Computed values

ScTeS [Immm] was studied in r2SCAN, where its volume per atom equals 24 Å^3/atom. Within r2SCAN, Li2Lu2Y4N7 [R-3m] is found to have a magnetic moment of 0.0 Bohr magnetons per atom. Within r2SCAN, Nb3MoC4 [Cmmm] is found to have an E_form of -0.4 eV atom⁻¹. Within r2SCAN, Sc4P3 [R-3m] is found to have an E_form of -1.4 eV atom⁻¹. Experiment gives SmFeO3 (Pnma) an optical gap of 2.06 eV. Within PBEsol+DMFT at 600 K with no U on the anions, orthorhombic perovskite SmFeO3 (remark: 4f levels left out) is found to have a photon energy at which an insulator's DMFT absorption coefficient reaches 5 μm⁻¹ of 3.4 eV, a DMFT absorption coefficient at 633 nm of 0.0 per μm, a DMFT-calculated reflectivity R at λ = 633 nm of 15 %, a paramagnetic-phase gap from DMFT optics of 2.2 eV and a solar-weighted absorptance of a 200 nm layer from dynamical mean-field theory of 8 %. Within AMSET without the carriers' screening of phonons (r2SCAN's bands fitted to HSE06's, with spin-orbit coupling), CsSn3As3 [Pnma] (temperature: 900, bands: hse06, carriers: electrons, doping: 19) is found to have a fraction of electron scattering due to polar phonons in the pure crystal at 900 K of 83 %, an electron POP scattering rate at 900 K (undoped crystal) of 147.2 per ps and a Seebeck coefficient calculated with AMSET at 900 K and an electron concentration of 10¹⁹ cm⁻³ of -422 uV/K. Within r2SCANh, SrCN2 [C2/m] is found to have an ε∞ of 3.00, a min. optical phonon freq. (Γ point) of 42 cm⁻¹ and a highest Γ-point phonon frequency including LO–TO splitting of 2168 cm⁻¹. CuAsS2 [R-3] was studied in r2SCAN+rVV10, where its volume per atom equals 20 Å^3/atom. Within BSE on r2SCAN, OF2 [Aea2] is found to have a linear dichroism in F K-edge XAS of 4.73 Mb and a BSE core-exciton binding energy of the first F K-edge peak of 8.7 eV. Within r2SCAN, Y2Os3Si [P63/mmc] is found to have an elastic shear modulus of 59 GPa and a Young's modulus (Y) of 161 GPa. Within HSE06, Hf3TeSe5 [P31m] is found to have a calculated minimum direct band gap of 1.82 eV. LaBi [Fm-3m] (temperature: 300, grain: 50) was studied in Boltzmann equation in PET-MAD, on a structure that the potential relaxed and DFT didn't, where its fractional contribution of the wave-like channel to κph at room temperature from the BTE using a machine-learning potential (MLP) equals 0.67 %, its four-phonon scattering rate normalized to the total rate for heat-carrying phonons at room temperature (BTE with MLP force constants) equals 38.8 %, its mean free path above which phonons carry half of the heat at room temperature (Boltzmann transport, machine-learned potential) equals 32.9 nm, its lattice thermal conductivity κa at room temperature (Boltzmann transport, ML potential) equals 7.66 W/(m K), its lattice thermal conductivity κb at room temperature from BTE calculations with an ML potential equals 7.66 W/(m K) and its lattice thermal conductivity κL in the c direction at room temperature from the phonon BTE with a machine learning interatomic potential equals 7.66 W/(m K).